formula  space group  case  theory  remark  result
orthorhombic Pd3S  #63  r2SCAN structure, axes b < c < a  GGA-PBEsol  -  areal ballistic conductance for transport normal to the (001) plane 0.239 ×10¹⁵ S/m²; areal ballistic conductance for transport normal to the (100) plane 0.326 ×10¹⁵ S/m²; areal ballistic conductance for transport normal to the (010) plane 0.216 ×10¹⁵ S/m²; areal ballistic conductance for transport normal to the (110) plane 0.281 ×10¹⁵ S/m²; areal ballistic conductance for transport normal to the (101) plane 0.278 ×10¹⁵ S/m²; areal ballistic conductance for transport normal to the (011) plane 0.222 ×10¹⁵ S/m²
the reaction Ti(CH3CH(CH3)O)2(NH2)* + H* → Ti(CH3CH(CH3)O)(NH2)* + CH3CH(CH3)OH* on N/Ti-terminated TiN(100)  -  -  RPBE//rev-vdW-DF2  the saddle is only one stage's, and another may be higher; DFT didn't follow the whole path  barrier height from the separately adsorbed reactants 1.36 eV
gas-phase reaction AlF3(SMe2) → AlF3 + Me2S  -  -  PBE0-D3(BJ)  this method missed its lab check  ΔH_diss(298 K) of the bond 129.6 kJ mol⁻¹; molar reaction entropy Δ_rS_m at 298 K and 1 bar 146 J/(mol K)
the gas-phase dissociation AgBr⁺ → Ag⁺ + Br  -  -  ωB97M-V//ωB97X-D3(BJ)  not checked against measurements; includes a large, rough spin-orbit shift  dissociation energy (T = 0 K) 0.93 eV
clean (110) surface of molybdenum  -  reaction Mo(MeCp)(CO)2(NO) → O* + C8H7MoNO2* (Mo(MeCp)(CO)2(NO) = dicarbonyl(methylcyclopentadienyl)(nitrosyl)molybdenum) at a full inhibitor layer of acetylacetone (enol) (bound by Hacac → C5H7O2* + ½ H2; 3.3 per nm²), less one molecule per cell,, 1.54 nm² cell  optB88-vdW//r2SCAN+rVV10  not checked against measurements; a spectator ligand has slipped on or left its metal; from a constrained structure, not a true saddle  apparent barrier (transition state vs. separated reactants) -0.83 eV; ETS(inhibited) − ETS(uninhibited), each at its best site 5.16 eV
RhAl  Pm-3m  free-standing 0.49 nm diameter [110] nanowire, 6 atoms per repeat, as Al3Rh3  r2SCAN meta-GGA  -  smeared DOS at EF (Fermi level inside the gap) 0.0420 states/(eV atom)
Cl-covered W(110) at a coverage of 4.7 Cl atoms/nm², starting from the clean surface  -  0.85 nm² cell  r2SCAN+rVV10  from a provisional projection  back-bond strength as mean ICOHP before modification, W–W bonds that stay intact at surface W bonding to 1 added Cl -2.60 eV; average back-bond ICOHP to W after surface modification (unbroken bonds, surface W with 1 added Cl) -2.50 eV
SiClN(CH3)2* → N(CH3)2* + SiCl* reaction on nickel-terminated δ-Ni2Si(100) (axes b < a < c)  -  -  RPBE//rev-vdW-DF2  not checked against measurements  reaction energy with each species adsorbed separately 0.23 eV
amorphous In-Ga-Zn oxide (In:Ga:Zn = 3:1:2)  -  In atom (bonded to 6 O; 2.66 Å from the defect) at interstitial H (charge +1; as a hydroxyl; nearest metals Zn at 2.3 Å, Zn at 2.3 Å, Zn at 2.5 Å, In at 2.6 Å and In at 2.7 Å)  r2SCAN meta-GGA  not checked against measurements; a learned potential made the glass; without the cell's charged background, about 0.2 eV higher per unit of positive charge; with the core hole its sign may differ  initial-state indium 1s core-electron binding energy minus its mean value in the film without defects -0.18 eV; initial-state contribution to the In 1s binding energy shift, referenced to the same atom with no defect present 0.07 eV
Ta((CH3)3CN)(N(CH3)2)3(NH2) adsorbed on N-terminated ε-TaN(10-11)  -  -  r2SCAN+rVV10//rev-vdW-DF2  the same calculation in rev-vdW-DF2 missed its lab check  formation energy w.r.t. Ta(s) + CH4(g) + NH3(g) + H2(g) 3.33 eV
the reaction BH* → B* + H* on Ru(10-15)  -  -  harmonic transition-state theory on rev-vdW-DF2  this method missed its lab check on barriers  200 °C forward rate constant, log10(k/s⁻¹) 11.4; 300 °C forward rate constant, log10(k/s⁻¹) 11.7; 400 °C forward rate constant, log10(k/s⁻¹) 11.9; log10 of the reverse rate coefficient in s⁻¹ per surface site at 300 °C, for unit coverages of the reacting species 9.5
amorphous Si3N4 with 4.3 NH2 and 4.3 NH per nm²  -  reaction [C4H10O3Si]H* + Hf(NMe2)4 → [C4H10O3Si]Hf(NMe2)3* + HNMe2 (Hf(NMe2)4 = tetrakis(dimethylamido)hafnium) at a full inhibitor layer of butyltrihydroxysilane (bound by Si(nBu)(OH)3 + NH2* → SiC4H11O3* + NH3; 3.4 per nm²), less one molecule per cell,, 1.16 nm² cell  rev-vdW-DF2//r2SCAN+rVV10  not checked against measurements; its edge-sharing tetrahedra may be unusually reactive; one patch of a glass that a learned potential made; the reference layer relaxed to a lower form; the separated products may be too high; the slab has a lower form  overall energy change of reaction from isolated reactants to isolated products -1.09 eV
reaction Co(cyclo[CCHCHCHCH])(Cp)* → Co(Cp)* + cyclo[CCHCHCHCH]* on Co/Si-terminated CoSi(100)  -  -  optB88-vdW//rev-vdW-DF2  the same calculation in rev-vdW-DF2 missed its lab check  activation energy from the adsorbed reactant 0.73 eV
rutile TiO2  P42/mnm  interstitial Au  G₀W₀@r2SCAN + r2SCAN relaxation energies  a lower state may be missing; spin-orbit coupling matters here, and is left out; less sure for a partly filled d or f shell; the host's gap is unsure; not converged with the cell's size; not checked against measurements  E(3+/+) - E_VBM 1.66 eV
tetragonal SrTiO3  -  interstitial H, charge +1, atom: O with 1 H at 0.97 Å, 2 Ti at 2.11 Å and 4 Sr at 2.65 to 3.03 Å, 1.0 Å from the defect  PBEsol ΔSCF on r2SCAN geometries  such values missed their lab check  O 1s XPS chemical shift vs. the equivalent site in the defect-free crystal 1.93 eV; ΔEB(O 1s) relative to the perfect-crystal O site average 1.93 eV
a-SiO2 slab with 4.1 surface OH per nm²  -  reaction [C2H3O2]* + MoCl5 → Cl* + [C2H3O2]MoCl4 at a full inhibitor layer of acetic acid (bound by AcOH + OH* → C2H3O2* + H2O; 3.4 per nm²), less one molecule per cell,, 1.45 nm² cell  r2SCAN+rVV10  an unconfirmed saddle; one patch of a glass that a learned potential made; the slab has a lower form  Bader charge on the reacting Si atom in the transition state 3.28 e; Bader charge on the reacting O atom in the transition state -1.32 e; Bader charge on the reacting Mo atom in the transition state 2.16 e; Bader charge on the reacting Cl atom in the transition state -0.61 e
aqueous cleavage of the Ge-Ge bond of Ge(GeH3)(OH)2-GeH3 (a cluster model of germanium) by water (helped by ethylenediamine)  -  3 further explicit waters, etchant at 1 mol/L, associative path  ωB97M-V/C-PCM//B3LYP-D4  this method missed its lab check; ωB97M-V's barriers for Ge and SiGe are far above those from measured etch rates  overall free-energy barrier ΔG‡ (25 °C, largest climb from the reactants or any earlier minimum) 83.2 kJ mol⁻¹; base-10 logarithm of the per-bond Eyring rate in s⁻¹ at 25 °C and an etchant concentration of 1 mol L⁻¹ -1.8
bare Cu2O(111)  -  ordered monolayer of the alcohol C10H5F17O (R-OH → RO* + H*, R = 1H,1H,2H,2H-perfluorodecyl, H* on a surface anion), 2.15 molecules per nm², 2 per cell  optB88-vdW on rev-vdW-DF2 geometries  not checked against measurements; a non-stoichiometric surface may be more stable; protons moved, so the layer isn't quite the equation's product; includes a rearrangement of the surface  reaction energy per molecule relative to the uncoated surface and gas-phase molecules (negative = favorable) -2.22 eV
a single Mo adatom on bare RuO2(110)  -  unreacted with the surface  RPBE  the same calculation in r2SCAN+rVV10 missed its lab check; rests on an intact structure that is metastable against reacting with the surface; the slab's magnetism may be an artefact  energy required to remove the adatom from the surface to vacuum as a free atom 3.75 eV
wz-AlN:Li,P with 8.33% Li and 8.33% P as percentages of all cation sites  -  stress-free, one quasi-random Al40Li4P4N48 cell  GGA-PBEsol  -  c-axis longitudinal acoustic velocity with piezoelectric stiffening 9.53 km/s
tetragonal ordered Ge0.25Si0.75  #115  substitutional W impurity at the Si site, an ordered alloy, on the 1c site with 4 Si neighbours at a mean 2.36 Å  DD-RSH-CAM  spin-orbit coupling matters here, and is left out; less sure for a partly filled d or f shell; a charge may not be stable; this method missed its lab check  E(0/−) - E_VBM 0.84 eV; E_CBM - E(0/−) 0.06 eV
InGaZnO4 (amorphous)  -  O atom (bonded to 2 Ga and 1 Zn; 3.32 Å from the defect) at interstitial H (charge +1; as a hydroxyl; nearest metals In at 2.5 Å, Ga at 2.6 Å, Ga at 2.7 Å, Zn at 2.7 Å and In at 3.0 Å)  r2SCAN meta-GGA  not checked against measurements; a learned potential made the glass; without the cell's charged background, about 0.2 eV higher per unit of positive charge; with the core hole its sign may differ  initial-state oxygen 1s core-electron binding energy minus its mean value in the film without defects -0.39 eV; initial-state contribution to the O 1s binding energy shift, referenced to the same atom with no defect present 0.42 eV
pristine copper (111) substrate  -  F atom (bonded to Ge, and to Cu of the surface; F-Ge 1.97 Å, F-surface Cu 2.01 Å; one of 2 alike) of intact adsorbed GeF4, coverage 1.14 per nm²  RPBE ΔSCF on r2SCAN+rVV10 geometries  its lab check passed, but had no case like this; at best metastable, as a reacted form is lower  F 1s binding energy (referenced to the Fermi level, calibrated to one measured line) 682.96 eV
monoclinic ZrO2  #14  substitutional C impurity at the O site complexed with a substitutional Si impurity at the Zr site, charge +4, at a 3-fold site of O, C1 symmetry, local vibrational mode: the highest of 3, mainly a stretch of O-C  r2SCAN meta-GGA  its lab check passed, but had no case like this  harmonic wavenumber 1524 cm-1; harmonic vibrational wavenumber after ¹²C → ¹³C isotopic substitution of the defect's C 1487 cm-1; harmonic frequency ω with an O atom 1.26 Å away from the defect's C labeled as ¹⁸O instead of ¹⁶O 1493 cm-1